HSE gives Li₃BO₃ (P6₃/m, #176) a theoretical least direct gap of 7.40 eV.